Computed values

DD-r2SCAN predicts that a Si_C-H_i pair in 4H-SiC (C(h) site, total magnetization 0 μ_B (q = +1) and 1 μ_B (q = 0), metastable structure at q = +1) (remark: one charge is never the lowest (negative U); one vibration describes it poorly; from an extrapolated curve; such barriers missed their lab check, and real ones can be far lower) has a classical electron-capture energy barrier from the crossing of the configuration-coordinate curves, initial charge +1 of 0.01 eV, an activation barrier for capture of an electron at charge +1, Marcus model of 0.00 eV and an activation barrier for capture of a hole at charge 0, Marcus model of 0.15 eV.